Computed values

Compound; System; Theory; Remark; Relative energy (polar Pca2_1 phase = 0) [meV per formula unit]
Sr-doped antipolar orthorhombic Pbca HfO₂ with 9.38% Sr on the cation sites and 4.69% charge-compensating O vacancies on the O sites; relaxed lattice parameters and positions (zero stress), one Hf₂₉Sr₃O₆₁ SQS, no configurational averaging; r2SCAN+rVV10; "not checked against measurements; the polar phase is strongly distorted"; -59.9
HfO₂, tetragonal, S.G. P42/nmc, cation sites 6.25% Al and 6.25% Ta; relaxed lattice parameters and positions (zero stress), one Hf₂₈Al₂Ta₂O₆₄ SQS, no configurational averaging; HSE06 on r2SCAN+rVV10 geometries; "the same calculation in r2SCAN+rVV10 missed its lab check; the tetragonal cell is distorted, and is tetragonal only on average"; 14.4
Hf₀.₅Zr₀.₅O₂, tetragonal, S.G. P42/nmc, cation sites 6.25% Ca and 6.25% W; relaxed lattice parameters and positions (zero stress), one Hf₁₄Zr₁₄Ca₂W₂O₆₄ SQS, no configurational averaging; HSE06 on r2SCAN+rVV10 geometries; "the same calculation in r2SCAN+rVV10 missed its lab check; the tetragonal cell is distorted, and is tetragonal only on average"; 0.5
cation-anion co-doped HfO₂ (Sc on 6.25% of metal sites, F on 3.12% of anion sites) in the antipolar orthorhombic Pbca phase; relaxed lattice parameters and positions (zero stress), one Hf₃₀Sc₂O₆₂F₂ SQS, no configurational averaging; GGA-PBEsol; not checked against measurements; -15.3
Ca-doped t-HfO₂ (P42/nmc) with 3.12% cation substitution, 1.56% charge-compensating and 1.56% uncompensated O vacancies per O site; relaxed lattice parameters and positions (zero stress), one Hf₃₁CaO₆₂ SQS, no configurational averaging; HSE06 on r2SCAN+rVV10 geometries; "the same calculation in r2SCAN+rVV10 missed its lab check; the tetragonal cell is distorted, and is tetragonal only on average"; 46.0
monoclinic (P21/c) ZrO2 with Y on 6.25% of the cation sites, Gd on 6.25% of the cation sites and compensating vacancies on 3.12% of the O sites; stress-free, one quasi-random Zr28Y2Gd2O62 cell; GGA-PBEsol; "not checked against measurements; a more distorted form of the stress-free polar phase is lower"; -41.2
monoclinic (P21/c) Hf0.5Zr0.5O2 with La on 3.12% of the cation sites, Y on 3.12% of the cation sites and compensating vacancies on 1.56% of the O sites; stress-free, one quasi-random Hf15Zr15LaYO63 cell; DFT-LDA; not checked against measurements; -24.1
Hf₀.₅Zr₀.₅O₂ in the orthorhombic Pbcn structure with 6.25% Gd and 6.25% Ta substitution on the cation sublattice; relaxed lattice parameters and positions (zero stress), one Hf₁₄Zr₁₄Gd₂Ta₂O₆₄ SQS, no configurational averaging; GGA-PBEsol; not checked against measurements; 77.3
Be-doped antipolar orthorhombic Pbca Hf₀.₅Zr₀.₅O₂ with 6.25% Be on the cation sites and 3.12% charge-compensating O vacancies on the O sites; relaxed lattice parameters and positions (zero stress), one Hf₁₅Zr₁₅Be₂O₆₂ SQS, no configurational averaging; GGA-PBEsol; not checked against measurements; 6.1
antipolar Pbca polymorph of ZrO₂ co-substituted with lanthanum (6.25% of metal sites) and yttrium (6.25% of metal sites) and compensated by oxygen vacancies (3.12% of oxygen sites); relaxed lattice parameters and positions (zero stress), one Zr₂₈La₂Y₂O₆₂ SQS, no configurational averaging; GGA-PBEsol; "not checked against measurements; the polar phase is strongly distorted"; 2.3
monoclinic (P21/c) ZrO2 with Lu on 3.12% of the cation sites and Nb on 3.12% of the cation sites; stress-free, one quasi-random Zr30LuNbO64 cell; r²SCAN; not checked against measurements; -48.5
monoclinic (P21/c) Hf0.5Zr0.5O2 with Dy on 6.25% of the cation sites and compensating vacancies on 1.56% of the O sites; stress-free, one quasi-random Hf15Zr15Dy2O63 cell; HSE06 on r2SCAN+rVV10 geometries; not checked against measurements; -57.9
Ce:Hf₀.₅Zr₀.₅O₂ in the antipolar Pbca phase, 18.8 cation% Ce; relaxed lattice parameters and positions (zero stress), one Hf₁₃Zr₁₃Ce₆O₆₄ SQS, no configurational averaging; DFT-LDA; not checked against measurements; -2.5
antipolar orthorhombic (Pbca) ZrO2 with Nb on 12.5% of the cation sites and compensating vacancies on 3.12% of the cation sites; stress-free, one quasi-random Zr27Nb4O64 cell; r2SCAN+rVV10; not checked against measurements; -16.0
monoclinic P21/c ZrO₂ co-doped with In (6.25%) and Ta (6.25%) on the cation sublattice; relaxed lattice parameters and positions (zero stress), one Zr₂₈In₂Ta₂O₆₄ SQS, no configurational averaging; r2SCAN+rVV10; not checked against measurements; -28.1
scandium and niobium co-doped ZrO₂, antipolar orthorhombic phase (Pbca), at 3.12% and 3.12% of cation sites, respectively; relaxed lattice parameters and positions (zero stress), one Zr₃₀ScNbO₆₄ SQS, no configurational averaging; GGA-PBEsol; not checked against measurements; -11.0
antipolar Pbca polymorph of HfO₂ co-substituted with lanthanum (6.25% of metal sites) and cerium (3.12% of metal sites) and compensated by oxygen vacancies (1.56% of oxygen sites); relaxed lattice parameters and positions (zero stress), one Hf₂₉La₂CeO₆₃ SQS, no configurational averaging; r²SCAN; not checked against measurements; -7.3
monoclinic (P21/c) ZrO2 with Al on 12.5% of the cation sites, Ge on 6.25% of the cation sites and compensating vacancies on 3.12% of the O sites; stress-free, one quasi-random Zr26Al4Ge2O62 cell; DFT-LDA; "not checked against measurements; the polar phase is strongly distorted"; -79.8
lutetium and niobium co-doped ZrO₂, antipolar orthorhombic phase (Pbca), at 6.25% and 6.25% of cation sites, respectively; relaxed lattice parameters and positions (zero stress), one Zr₂₈Lu₂Nb₂O₆₄ SQS, no configurational averaging; HSE06 on r2SCAN+rVV10 geometries; not checked against measurements; -6.1
tetragonal (P42/nmc) ZrO2 with La on 6.25% of the cation sites, compensating vacancies on 1.56% of the O sites and uncompensated vacancies on 1.56% of the O sites; stress-free, one quasi-random Zr30La2O62 cell; GGA-PBEsol; the same calculation in r2SCAN+rVV10 missed its lab check; -8.0
La,Ga-codoped m-Hf₀.₅Zr₀.₅O₂ (P21/c), 6.25% La and 6.25% Ga per cation site, compensating V_O on 3.12% of O sites; relaxed lattice parameters and positions (zero stress), one Hf₁₄Zr₁₄La₂Ga₂O₆₂ SQS, no configurational averaging; r2SCAN+rVV10; not checked against measurements; -14.9
B-doped orthorhombic Pbcn HfO₂ with 6.25% of cation sites doped and charge-compensating O vacancies on 1.56% of O sites; relaxed lattice parameters and positions (zero stress), one Hf₃₀B₂O₆₃ SQS, no configurational averaging; r²SCAN; not checked against measurements; 65.5
t-phase (P42/nmc) HfO₂ with Y and Si dopants on 12.5% and 6.25% of the cation sites and compensating vacancies on 3.12% of the O sublattice; relaxed lattice parameters and positions (zero stress), one Hf₂₆Y₄Si₂O₆₂ SQS, no configurational averaging; GGA-PBEsol; "the same calculation in r2SCAN+rVV10 missed its lab check; the polar phase is strongly distorted"; -53.2
N-doped antipolar Pbca Hf₀.₅Zr₀.₅O₂ (6.25% of anion sites) with charge-compensating vacancies on 3.12% of the O sites; relaxed lattice parameters and positions (zero stress), one Hf₁₆Zr₁₆O₅₈N₄ SQS, no configurational averaging; r²SCAN; not checked against measurements; 6.8